Formula, System, Theory, Remark, Result
amorphous Ga2O3, "Ga atom (bonded to 5 O at 1.87 to 2.08 Å), defect-free, quenched sample 8", r²SCAN, such values missed their lab check; a learned potential made the glass, quadrupole coupling C_Q of ⁷¹Ga 29.7 MHz; field-gradient asymmetry η 0.88
amorphous Ga-Zn-O with Ga:Zn = 2:1, "Ga atom (bonded to 4 O at 1.79 to 1.89 Å), melt-quench model no. 4, without defects", r²SCAN, "such values missed their lab check; a learned potential made the glass; the sign means little, as η is near 1", quadrupole coupling C_Q of ⁷¹Ga -15.0 MHz; field-gradient asymmetry η 0.96
amorphous In-Ga oxide (In:Ga = 1:5), "Ga atom (bonded to 4 O; 3.15 Å from the defect) at an O vacancy holding two H (charge +2; as one H on metal and a hydroxyl; the missing O was bonded to 3 Ga; nearest metals Ga at 1.8 Å, Ga at 2.1 Å, Ga at 2.1 Å, Ga at 3.1 Å and Ga at 3.6 Å)", LAK on r2SCAN geometries, such values missed their lab check; a learned potential made the glass, quadrupole coupling C_Q of ⁷¹Ga -17.6 MHz
amorphous In-Ga-Zn oxide (In:Ga:Zn = 1:3:2), "Ga atom (with a share of the trapped electrons; neighbours O at 1.84, 1.95 and 2.05 Å; nearest metal Zn at 2.45 Å; 1.38 Å from the defect) at an O vacancy (charge 0; the missing O was bonded to 1 Ga and 3 Zn; nearest metals Zn at 1.2 Å, Ga at 1.4 Å, Zn at 3.0 Å, Zn at 3.2 Å and Ga at 3.2 Å)", HSE06 on r2SCAN geometries, such values missed their lab check; a learned potential made the glass; includes a lasting rearrangement of the glass, quadrupole coupling C_Q of ⁷¹Ga -31.6 MHz; field-gradient asymmetry η 0.44
"In-Ga-Zn oxide (amorphous, 1:4:1 metal atomic ratio)", "Ga atom (bonded to 5 O; 2.84 Å from the defect) at an O vacancy holding one H (charge +1; as H on metal; the missing O was bonded to 1 In, 1 Ga and 1 Zn; nearest metals Ga at 2.1 Å, Zn at 2.1 Å, In at 2.7 Å, Ga at 2.7 Å and Zn at 3.1 Å)", r²SCAN, "such values missed their lab check; a learned potential made the glass; the sign means little, as η is near 1", quadrupole coupling C_Q of ⁷¹Ga -9.8 MHz; field-gradient asymmetry η 0.90
"In-Ga-Zn oxide (amorphous, 1:1:2 metal atomic ratio)", "Ga atom (neighbours O at 1.91, 1.92, 1.96 and 1.98 Å; H at 1.66 Å; nearest metal Zn at 2.84 Å; 1.66 Å from the defect) at interstitial H (charge -1; as H on metal; nearest metals Ga at 1.7 Å, Zn at 1.8 Å, Zn at 2.3 Å, Ga at 2.4 Å and Ga at 3.5 Å)", r²SCAN, such values missed their lab check; a learned potential made the glass; usually not the lowest form at this charge, quadrupole coupling C_Q of ⁷¹Ga 18.6 MHz; field-gradient asymmetry η 0.34
"In-Ga-Zn oxide (amorphous, 1:2:1 metal atomic ratio)", "Ga atom (bonded to 4 O at 1.82 to 1.85 Å), melt-quench model no. 7, without defects", r²SCAN, such values missed their lab check; a learned potential made the glass, quadrupole coupling C_Q of ⁷¹Ga -11.7 MHz; field-gradient asymmetry η 0.89
"In-Ga-Zn oxide (amorphous, 5:1:3 metal atomic ratio)", "Ga atom (bonded to 4 O; 3.70 Å from the defect) at an O vacancy with one H 2.4 Å away (charge -1; as H on metal; the missing O was bonded to 2 In, 1 Ga and 1 Zn; the metals nearest to the vacant site are In at 1.5 Å, In at 1.8 Å, Zn at 2.6 Å, Ga at 2.9 Å and Zn at 3.7 Å)", r²SCAN, "such values missed their lab check; a learned potential made the glass; it may ionize in a larger cell; metals trap two of the electrons, and in HSE06 such forms are almost never as stable as charge +1", quadrupole coupling C_Q of ⁷¹Ga -8.7 MHz; field-gradient asymmetry η 0.39
amorphous In-Ga-O with In:Ga = 3:1, "Ga atom (bonded to 5 O at 1.82 to 2.12 Å), melt-quench model no. 7, without defects", r²SCAN, such values missed their lab check; a learned potential made the glass, quadrupole coupling C_Q of ⁷¹Ga 21.0 MHz; field-gradient asymmetry η 0.68
amorphous InGaZnO4, "Ga atom (with a share of the trapped electrons; neighbours O at 1.85, 1.85 and 2.03 Å; nearest metal Ga at 2.49 Å; 1.55 Å from the defect) at an O vacancy holding one H (charge -1; as H on metal; the missing O was bonded to 2 Ga and 1 Zn; nearest metals Ga at 1.5 Å, Ga at 1.5 Å, Zn at 2.0 Å, Zn at 3.8 Å and In at 3.8 Å)", HSE06 on r2SCAN geometries, "such values missed their lab check; a learned potential made the glass; metals trap two of the electrons, and in HSE06 such forms are almost never as stable as charge +1; the sign means little, as η is near 1", quadrupole coupling C_Q of ⁷¹Ga 32.8 MHz; field-gradient asymmetry η 0.96
amorphous In-Ga-O with In:Ga = 2:1, "Ga atom (bonded to 4 O at 1.82 to 1.94 Å) (the lower in coupling of 2 such), melt-quench model no. 5, without defects", HSE06 on r2SCAN geometries, such values missed their lab check; a learned potential made the glass, quadrupole coupling C_Q of ⁷¹Ga 14.6 MHz
amorphous Ga-Zn-O with Ga:Zn = 5:1, "Ga atom (bonded to 4 O at 1.79 to 1.89 Å) (the lower in coupling of 2 such), melt-quench model no. 6, without defects", HSE06 on r2SCAN geometries, such values missed their lab check; a learned potential made the glass, quadrupole coupling C_Q of ⁷¹Ga -22.5 MHz